## gas-phase reaction Ca(acac)2 → Ca(acac) + acac, acac: acetylacetonato
PBE0-D3(BJ) results
reactant Ca-O distance to the leaving group: 2.220 Å
sum of Wiberg-Mayer bond orders to the leaving ligand: 0.33
net Bader charge on the leaving group in the reactant: -0.83 e
vertical electronic dissociation energy (unrelaxed fragments): 566 kJ/mol